Calculated properties

Q: What does rev-vdW-DF2 give for AlCuS$_{2}$ [Amm2, No. 38]?
A: The electronic DOS in a window of about ±0.2 eV centered on the Fermi energy is 0.167 states/eV per atom and the average band velocity magnitude at E$_{F}$ is 8.501 10⁵ m/s.

Q: What does DFT-LDA give for rock-salt InTe (at 4 GPa)?
A: The electronic DOS in a window of about ±0.2 eV centered on the Fermi energy is 0.408 states/eV per atom.

Q: What does GGA-PBEsol give for PbGe2 [P-3m1] (on the lattice of SnGe2)?
A: The electronic DOS in a window of about ±0.2 eV centered on the Fermi energy is 0.134 states/eV per atom.

Q: What does DFT-LDA give for body-centered cubic Ti?
A: The electronic DOS in a window of about ±0.2 eV centered on the Fermi energy is 2.024 states/eV per atom and the average band velocity magnitude at E$_{F}$ is 3.296 10⁵ m/s.

Task: estimate the DFT-LDA result for Co$_{3}$Fe$_{3}$Si$_{2}$ [R3m, No. 160] (-4.5% biaxial strain in the (0001) plane, other dimensions held) (remark: doubtful).
Answer: electronic DOS in a window of about ±0.2 eV centered on the Fermi energy 0.504 states/eV per atom and spin polarization near E$_{F}$ -16.41 %

Task: estimate the GGA-PBE result for Ag$_{2}$Cu$_{3}$NiSn$_{2}$ [Amm2, No. 38] (+2% biaxial strain in the (001) plane, other dimensions held).
Answer: electronic DOS in a window of about ±0.2 eV centered on the Fermi energy 0.419 states/eV per atom

Task: estimate the GGA-PBEsol result for CrMoN$_{2}$ [R$\bar{3}$m, No. 166] (on the lattice of CrNbN2).
Answer: electronic DOS in a window of about ±0.2 eV centered on the Fermi energy 0.704 states/eV per atom, average band velocity magnitude at E$_{F}$ 3.743 10⁵ m/s, spin polarization near E$_{F}$ 23.84 % and maximum site-projected spin moment 2.331 Bohr magnetons

Q: What does GGA-PBE give for a 2D sheet of CuO?
A: The electronic DOS in a window of about ±0.2 eV centered on the Fermi energy is 0.418 states/eV per atom.